Calculated properties

We ran DD-PBE0 on HSE06 geometries on a pair made of Si-site vanadium and the C self-interstitial in 4H-silicon carbide (4H polytype, charge 0, spin 1/2, on the quasi-cubic site of Si, about Cs symmetry) and found that its net spin on all the C atoms is 0.22 electrons, its net spin on all the Si atoms is 0.13 electrons and its net spin on all the V atoms is 0.65 electrons.
When GeH4 adsorbed on bare monoclinic HfO2(001) (coverage 0.95 per nm², intact) is calculated with HSE06-D3//r2SCAN+rVV10 (remark: not checked against measurements; the surface is metastable, as it has a lower form; at best metastable, as a reacted form is lower in r2SCAN+rVV10), the adsorption energy (negative if bound) is -0.60 eV.
When an orthorhombic (Pca2_1) Hf<sub>0.5</sub>Zr<sub>0.5</sub>O<sub>2</sub>(001) ferroelectric capacitor with Ni(110) electrodes at zero bias (8 cation planes thick, ordered alloy, fcc Ni strained to fit the film, abrupt single-domain model, polarization counted from cubic fluorite) is calculated with r2SCAN+rVV10 (remark: the same calculation in HSE06 missed its lab check), the hole barrier (interface that the polarization points toward) is 1.94 eV.
When (Ta, Li) co-doped anatase TiO<sub>2</sub> (3 Ta_Ti + 1 Li_Ti in 16 f.u.) (lowest arrangement found, stress-free, space group Pmm2) is calculated with GGA-PBEsol (remark: not checked against measurements), the lowest zone-center optical phonon (48-atom cell, no LO-TO splitting) is 41 cm-1 and the highest zone-center optical phonon (48-atom cell, no LO-TO splitting) is 980 cm-1.
We ran rev-vdW-DF2 on the reaction CoCp(CO)* → Co(Cp)* + CO* on Co(0001) and found that its Co-C distance in the transition state (breaking bond) is 2.51 Å, its magnitude of the transition state's imaginary frequency (rigid slab) is 103 cm-1, its net Bader charge on the adsorbate in the transition state is -0.19 e and its zero-point correction to the forward barrier is 0.00 eV.
When the recoil ejection of AlF from the surface of fluorinated α-Al2O3(0001), with 15.3 bridging F per nm², then modified (O replaced by 2 F: 0.7 per nm²) (kick along the outward normal to the group AlF as a whole with ligands that it shared with its neighbours, which has 2 Al-O, 3 Al-F and 1 F-Al bonds to the surface and whose Al lies 3.50 Å below the highest atom, 1.37 nm² cell at 0 K, one trajectory after a recoil of 13.75 eV, the departing fragment being the kicked atoms with any ligands that hung on them, less any that have broken away) is calculated with r2SCAN molecular dynamics (remark: may be off, as the trajectory didn't conserve energy well), the force pulling the departing fragment back (at 7.26 fs) is 8.76 eV/Å, the force pulling the departing fragment back (at 15.51 fs) is 5.58 eV/Å, the force pulling the departing fragment back (at 25.51 fs) is 3.44 eV/Å, the force pulling the departing fragment back (at 38.58 fs) is 3.04 eV/Å, the force pulling the departing fragment back (at 52.34 fs) is 0.12 eV/Å and the force pulling the departing fragment back (at 67.35 fs) is -0.72 eV/Å.
When the F-S pair, with F off-centre on a vacant Ru site and S on the Ru site, in hexagonal ruthenium metal (Ru) [P6<sub>3</sub>/mmc, no. 194] (96-site supercell, 3.62 Å apart, on lattice sites 3.79 Å apart, sharing no host neighbours, F beside 3 Ru) is calculated with r²SCAN, the shortest S-Ru distance is 2.34 Å and the displacement of S off the lattice site is 0.61 Å.
When SiH<sub>3</sub>SiH<sub>2</sub> adsorbed on Ni-terminated δ-Ni<sub>2</sub>Si(100) (axes b < a < c) precovered with 5.7 CO per nm² (1.05 nm² cell) is calculated with r2SCAN+rVV10//rev-vdW-DF2 (remark: the same calculation in rev-vdW-DF2 missed its lab check on clean surfaces; the layer rearranges into a higher form than its reference, and a lower one may exist; a bond is so stretched that an adsorbate may be little more than its pieces), the change in adsorption energy from the clean surface (positive if weaker) is 1.47 eV.
We ran RPBE//rev-vdW-DF2 on Cu(CF3C(O)CC(CF3)O) adsorbed on Al/Cu-terminated η2-CuAl(001) (axes b < c < a) (remark: the same calculation in rev-vdW-DF2 missed its lab check) and found that its formation energy (against Cu(s), H2O(g), CH4(g), HF(g) and H2(g)) is 11.09 eV.
When Hg<sub>Ge</sub> in diamond-cubic germanium (at the measured lattice, charge -1, spin 1/2, about Cs symmetry) is calculated with DD-PBE0 on HSE06 geometries (remark: probably depends on the cell's size; sensitive to the k-mesh), the net spin on all the Ge atoms is 0.92 electrons and the net spin on all the Hg atoms is 0.08 electrons.
We ran HSE06 on r2SCAN+rVV10 geometries on tetragonal (P42/nmc) HfO2 with Nd on 6.25% of the cation sites and compensating vacancies on 1.56% of the O sites (clamped to the polar phase's (001) plane at 0% biaxial strain, in its own lowest orientation, one quasi-random Hf30Nd2O63 cell) (remark: the same calculation in r2SCAN+rVV10 missed its lab check; the tetragonal cell is distorted, and is tetragonal only on average) and found that its energy relative to the polar Pca21 film is 60.4 meV per formula unit.
We ran ωB97M-V/C-PCM//B3LYP-D4 on the aqueous reaction Si(OH)<sub>3</sub>-OH + HF<sub>2</sub>⁻ (Si–O bond scission) (4 further explicit waters, etchant at 1 mol/L, associative path) (remark: this method missed its lab check; in ωB97M-V/SMD it lies below a neighboring minimum, so is no barrier from that side) and found that its Gibbs energy of the second transition state relative to the separated reactants (H transfer, 25 °C) is 28.5 kJ/mol.
We ran r2SCAN on HSE06 geometries on Ca on Ga's site next to Cd on Ga's site in wurtzite GaN [P63mc] (charge +1, spin 3/2, about C1 symmetry, nucleus: N with 3 Ga at 1.96 to 1.98 Å and 1 Ca at 2.26 Å, with the most spin) (remark: a state with opposed spins is lower; the ground state is unsure; in a test radical the isotropic part was over 25% off the all-electron value) and found that its isotropic ¹⁴N hyperfine coupling a is 13.5 MHz and its axial ¹⁴N hyperfine coupling b (A∥ = a + 2b) is 9.64 MHz.
When an O atom (bonded to 3 Al at 1.72 to 1.91 Å; 2.6 Å from the defect's centre; 5.3 Å into the amorphous Al2O3 from the interface) at an O vacancy (charge +2; 5.2 Å into the amorphous Al2O3 from the interface) in a stack of amorphous Al<sub>2</sub>O<sub>3</sub>/amorphous SiO<sub>2</sub> heterostructure is calculated with HSE06 ΔSCF (remark: atoms' shifts narrowly missed their lab check; one small model of the interface; includes a wider rearrangement of the stack), the core-level O 1s binding-energy shift (relative to the same atom without the defect) is 0.50 eV.
We ran a mean-field microkinetic model on optB88-vdW//rev-vdW-DF2 (worse than guessing on published processes) on thermal ALD of ZrSi2 on Si-terminated ZrSi2(021) (axes c < a < b) from Zr(N(CH3)2)3Cp, then SiHCl3, then H2 (doses: 10 Pa for 2 s then 100 Pa for 10 s then 100 Pa for 10 s, with 5 s purges) (remark: this model missed its lab check; the model has no sink for the precursor's carbon, so any that stays limits growth; some by-products' volatility is assumed; saturation is unsure, as dense layers rebuild the surface; etching, with solid ZrN favoured; that may be false, as this functional puts deposition too far uphill) and found that its net Si growth per cycle (300 °C) is -0.46 atoms/nm², its net Zr growth per cycle (300 °C) is -0.23 atoms/nm², its net Si growth per cycle (400 °C) is -2.6 atoms/nm² and its net Zr growth per cycle (400 °C) is -1.3 atoms/nm².
We ran HSE06-D3//r2SCAN+rVV10 on Pt(MeCp)Me3 adsorbed on bare β-Si3N4(0001) (coverage 0.67 per nm², intact) (remark: not checked against measurements; partly dissociated, with a bond stretched by over 18%; the surface is metastable, as it has a lower form; at best metastable, as a reacted form is lower in r2SCAN+rVV10) and found that its adsorption energy (negative if bound) is -2.68 eV.
We ran LDA on r2SCAN+rVV10 geometries on a ferroelectric Pca2_1 ZrO<sub>2</sub>(001) film sandwiched between Ti-terminated TiN(111) electrodes under short-circuit conditions (8 cation planes thick, rock-salt TiN strained to fit the film, abrupt single-domain model, polarization counted from cubic fluorite, with 1 O added for each outermost cation at its top interface, at the top electrode) (remark: the same calculation in r2SCAN+rVV10 missed its lab check; includes any change in the interface's bonding) and found that its change in the electron barrier on polarization switching (pointing away from the electrode minus toward it) is 0.12 eV.
We ran r²SCAN on the Cu(111)/bcc Ta(110) CSL heterointerface containing Mo (one solute atom per 0.78 nm², matched at 14:10 surface cells, rotated by 10.2°, Ta strained by 3.1% and -2.7%) (remark: not checked against measurements; an idealized interface, with no sites tried inside the Ta; the conductor would break within itself first) and found that its free-surface segregation energy from a substitutional site in bulk Cu (negative if bound) (solute on the Ta fracture surface) is -0.65 eV.
When the reaction Rh(cod)(Cp)* → Rh(Cp)* + cod* on Rh(211) precovered with 1.1 (Cp) per nm² (1.78 nm² cell, cod: 1,5-cyclooctadiene) is calculated with rev-vdW-DF2 (remark: DFT didn't follow the whole path), the Rh-C distance in the transition state (breaking bond) is 3.11 Å, the magnitude of the transition state's imaginary frequency (rigid slab) is 40 cm-1, the net Bader charge on the adsorbate in the transition state is -0.44 e and the zero-point correction to the forward barrier is -0.07 eV.
When the band of the antisymmetric Si-C stretch of CH3 bonded to Si (mixed with the rock of CH3 bonded to Si; one mode per cell) at the reacting site before the step O-SiMe3* + ZnEt2 → O-ZnEt* + SiMe3Et (earlier: SiMe3(NMe2) binds at O-H and loses NMe2 as HNMe2) on SiO<sub>2</sub>(101) (α-cristobalite, 4.9 single silanols/nm²) (1.6 nm² cell) is calculated with GGA-PBEsol (remark: such values missed their lab check in r2SCAN+rVV10; less sure, as it couples to atoms that were held), the harmonic wavenumber is 670 cm-1.
We ran r2SCAN ΔSCF on r2SCAN+rVV10 geometries on an I atom (bonded to 3 Mo of the surface) of reacted TiI4 (split into I3Ti (on Mo) and I (on Mo)) on clean Mo(110) (coverage 0.89 per nm²) (remark: its lab check passed, but had no case like this; other products may be lower) and found that its core-level I 3d5/2 binding energy (from the Fermi level, calibrated to one measured line) is 620.20 eV.
We ran GGA-PBEsol on Ru diffusion along the Σ3 (111)[1-10] symmetric tilt grain boundary in fcc Ir (remark: the same calculation in r2SCAN missed its lab check) and found that its migration barrier of the pair of substitutional Ru and a vacancy on Ir sites (along [1-10]) is 2.53 eV and its migration barrier of the pair of substitutional Ru and a vacancy on Ir sites (along [11-2]) is 2.53 eV.
We ran HSE06 on r2SCAN geometries on a metal with a share of the trapped electrons at an O vacancy (charge 0) in amorphous In-Ga-Zn oxide (In:Ga:Zn = 2:3:1) (remark: such values missed their lab check, which had only other elements; a learned potential made the glass; some sites may ionize in a larger cell; some sites include a lasting rearrangement of the glass) and found that its size of the quadrupole coupling C_Q of ¹¹⁵In (mean over the 5 sites where it's bonded to 5 O) is 220 MHz.
We ran HSE06 on r2SCAN geometries on an O atom (bonded to 1 In and 2 Ga; 2.87 Å from the defect) at an O vacancy (charge 0; the missing O was bonded to 3 Ga; nearest metals Ga at 1.5 Å, Ga at 1.6 Å, Ga at 2.3 Å, In at 3.5 Å and Ga at 3.7 Å) in amorphous indium gallium oxide with an atomic In:Ga ratio of 1:5 (remark: such values missed their lab check; a learned potential made the glass) and found that its quadrupole coupling C_Q of ¹⁷O is 5.55 MHz.
We ran LAK on r2SCAN geometries on an O atom (bonded to 3 Ga; 2.62 Å from the defect) at an O vacancy holding one H (charge -1; as H on metal; the missing O was bonded to 3 Ga; nearest metals Ga at 1.4 Å, Ga at 1.5 Å, Ga at 2.6 Å, Ga at 2.8 Å and Ga at 3.4 Å) in amorphous Ga<sub>2</sub>O<sub>3</sub> (a-Ga<sub>2</sub>O<sub>3</sub>) (remark: such values missed their lab check; a learned potential made the glass; the structure isn't a minimum in HSE06; metals trap two of the electrons) and found that its quadrupole coupling C_Q of ¹⁷O is 4.69 MHz.
We ran HSE06 ΔSCF on r2SCAN geometries on an O atom (neighbours Ga at 1.83 Å (which has 4 O), Zn at 1.93 Å (4 O), Zn at 1.98 Å (4 O); 2.61 Å from the defect) at interstitial H (charge -1; as H on metal; nearest metals Ga at 1.6 Å, Ga at 2.0 Å, Ga at 2.9 Å, In at 3.0 Å and Zn at 3.3 Å) in amorphous In-Ga-Zn oxide (In:Ga:Zn = 1:3:6) (remark: not checked against measurements; a learned potential made the glass; usually not the lowest form at this charge; without the cell's charged background, about 0.2 eV higher per unit of positive charge) and found that its core-level O 1s binding-energy shift (relative to its element's mean in the defect-free film) is -0.48 eV.
We ran HSE06 on r2SCAN geometries on an O atom (bonded to 4 In at 2.07 to 2.34 Å) in amorphous In-Ga-Zn-O (In:Ga:Zn = 5:1:3) (defect-free, quenched sample 5) (remark: such values missed their lab check; a learned potential made the glass) and found that its quadrupole coupling C_Q of ¹⁷O is 3.92 MHz.
We ran rev-vdW-DF2 on the reaction NiCp2* → Ni(cyclo[CCHCHCHCH])(Cp)* + H* on Ni/Si-terminated NiSi(111) precovered with 7.8 Ni per nm² (1.54 nm² cell) (remark: this method missed its lab check on clean surfaces' barriers; an adsorbate's ring lies on the surface, and has nearly left its metal; the barrier may be far too high, as the path may not begin at the reactant's lowest pose) and found that its activation barrier from the adsorbed reactant is 1.32 eV.
When the band of the skeletal bend at C bonded to three C and N (mixed with the skeletal bend at SiH2 bonded to N and O; the 3rd highest in wavenumber of 3 such; one mode per cell) at the reacting site before the step O-H* + O-SiH2(NHtBu)* → (O)2SiH2* + tBuNH2 (earlier: SiH2(NHtBu)2 binds at O-H and loses NHtBu as tBuNH2) on amorphous InGaZnO<sub>4</sub> slab bearing 6.9 OH per square nanometer of surface (1.2 nm² cell) is calculated with r2SCAN+rVV10 (remark: one small patch, and a learned potential made the glass), the share of the named motion in the band is 28 %.
We ran HSE06 on r2SCAN geometries on a Ga atom (bonded to 4 O at 1.81 to 1.88 Å) (the lower in coupling of 2 such) in amorphous In-Ga-Zn oxide (In:Ga:Zn = 3:2:1) (defect-free, quenched sample 4) (remark: such values missed their lab check; a learned potential made the glass) and found that its quadrupole coupling C_Q of ⁷¹Ga is -12.0 MHz.
When a C atom (bonded to 3 H and C; one of 3 alike) of intact adsorbed AsH2(tBu) on clean Cu(111) (coverage 1.14 per nm²) is calculated with r2SCAN on r2SCAN+rVV10 geometries, the Bader charge of C (ground state) is -0.03 e and the range of the initial-state C 1s shifts over the like atoms (highest less lowest) is 0.19 eV.
We ran HSE06 on r2SCAN geometries on an O atom (bonded to 2 In and 2 Ga at 1.90 to 2.28 Å) in amorphous indium gallium oxide with an atomic In:Ga ratio of 1:2 (defect-free, quenched sample 6) (remark: such values missed their lab check; a learned potential made the glass; the sign means little, as η is near 1) and found that its quadrupole coupling C_Q of ¹⁷O is -1.88 MHz.